First-principles data

We ran LAK on r²SCAN geometries on an O atom (of a hydroxyl; neighbours Zn at 2.02 Å (which has 5 O), Zn at 2.08 Å (4 O), In at 2.39 Å (6 O); H at 0.979 Å; 0.98 Å from the defect) at interstitial H (charge +1; as a hydroxyl; nearest metals Zn at 2.4 Å, Zn at 2.5 Å, Zn at 2.5 Å, In at 2.7 Å and Ga at 2.9 Å) in InGaZnO4 in the amorphous state (remark: such values missed their lab check; a learned potential made the glass) and found that its C_Q (e²qQ/h) of ¹⁷O is -5.52 MHz and its EFG tensor asymmetry is 0.12. When an O atom (neighbours Ga at 1.83 Å (which has 4 O), Ga at 1.86 Å (5 O), Zn at 2.24 Å (4 O)) in a-In–Ga–Zn–O with cation ratio In:Ga:Zn = 2:3:1 (defect-free, melt-quenched sample 2) is calculated with HSE06 ΔSCF on r²SCAN geometries (remark: not checked against measurements; a learned potential made the glass), the O 1s core-level binding energy shift relative to the O average in the defect-free film is -0.48 eV.